Computed values

PSG with a 1:8 P:Si atomic ratio (modeled as Si<sub>32</sub>P<sub>4</sub>O<sub>74</sub>), one Cl2 molecule, at one cell's lowest site, centred 2.89 Å from the nearest atom of the undisturbed glass, closest contact Cl to O 3.06 Å
functional: r²SCAN+rVV10
remark: not checked against measurements; the glass is a bond-switching model
binding energy of the dissolved species in the host (free gas as zero, negative if bound): -0.42 eV
ΔZPE of dissolution: 0.02 eV

the second transition state in the aqueous cleavage of the Si-O bond of SiF3-OSi(OSiH3)3 (a cluster model of SiO2) by HF with H3O⁺, 3 further explicit waters, etchant at 1 mol/L, its parts already together, associative path; at this point: Si-O forms
functional: B3LYP-D4/C-PCM
r(Si–O_leaving): 1.718 angstrom
imaginary frequency (absolute value): 54 cm^-1
d(Si–O) of the forming bond: 2.869 angstrom
∠(forming bond, bond to LG): 73 deg

a-Ta<sub>2</sub>O<sub>5</sub> slab with 4.7 surface OH per nm², tetrakis(dimethylamido)hafnium adsorbed on a full inhibitor layer of (dimethylamino)trimethylsilane (bound by SiMe3(NMe2) + H* → SiC3H9* + C2H7N; 3.9 per nm²), 1.27 nm² cell
functional: optB88-vdW//r²SCAN+rVV10
remark: not checked against measurements; one patch of a glass that a learned potential made; the slab has a lower form
molecular E<sub>ads</sub>, negative for exothermic adsorption: -0.96 eV

surface dissociation step Hf(NH)Br<sub>2</sub>* + * → HfNBr<sub>2</sub>* + H* on Hf/N-terminated HfN(100)
functional: rev-vdW-DF2
remark: the program warned about an electronic state; the barrier may be too low, as DFT didn't follow the whole path
nitrogen-hydrogen distance in the activated complex (bond being broken): 1.38 angstrom
magnitude of the imaginary frequency at the transition state in the rigid-slab approximation: 1297 cm^-1
net adsorbate charge at the transition state from Bader analysis: -1.12 e
ΔZPE‡ (forward): -0.11 eV